We ran vdW-DF-cx on zinc-blende HfN (remark: doubtful) and found that its ⟨vF⟩ is 7.454 10⁵ m/s.
We ran PET-OMat-S (machine-learned potential) on Ta2Ru3Co3 (Pmmm, no. 47) (strained +2.25% in shear between [010] and [100]) and found that its strain energy per atom is 3.321 meV/atom and its shear stress is 3.508 GPa.
When InGa3N4 (P-4m2, no. 115) is calculated with SevenNet-l3i5 (machine-learned potential), the lowest optical-branch frequency at the BZ center (negative for an imaginary mode) is 107.9 cm^-1.
When GaAlN2 (P3m1, no. 156) (+1.5% (0001) biaxial strain) is calculated with DFT (PBEsol), the hole effective mass (harmonic mean over directions) is 0.611 m_e, the strain energy per atom is 6.556 meV/atom and the ⟨σ∥⟩ (tension positive) is 6.257 GPa.
We ran DFT (PBEsol) on Ge3Si5C4 (Pm, no. 6) (P = 15 GPa) and found that its density of states within about 0.4 eV of the Fermi energy is 0.177 states/eV per atom.
When BaSrPI (R3m, no. 160) is calculated with DFT (PBEsol), the lowest optical-branch frequency at the BZ center (negative for an imaginary mode) is 58.57 cm^-1.
When WCrGe2Si2 (Amm2, no. 38) is calculated with DFT (PBE), the formation energy is -0.09 eV/atom.
We ran DFT (PBEsol) on Li4MoCrO8 (Amm2, no. 38) (-1.6% [010] uniaxial strain) and found that its largest O–ligand distance in the first coordination shell is 2.031 angstrom and its strain averaged over the two transverse directions is 0.326 %.
We ran DFT (PBEsol) on SiGe (P-3m1, no. 164) and found that its a-axis length is 3.913 angstrom, its c-axis length is 19.39 angstrom, its crystal density is 3.902 g/cm3, its average nearest-neighbour interatomic distance is 2.393 angstrom and its minimum distance from Si to any other atom is 2.369 angstrom.
We ran MACE-MPA-0 (machine-learned potential) on BiTaO4 (Cmmm, no. 65) (P2/m starting geometry) and found that its energy relative to the Cmmm phase is 0.00 meV/atom.
When Y2O3 (R-3m) is calculated with PBE+rVV10L (remark: doubtful: it includes the strain energy of another functional's geometry), the formation energy is -2.68 eV/atom. In the lab, Y2O3 (Ia-3) shows a formation enthalpy of -1906 kJ/mol (298 K).
We ran DFT (PBEsol) on CuSnO2 (Imma, no. 74) (+2% (100) biaxial strain) and found that its net magnetization is 0.09 μ_B/atom.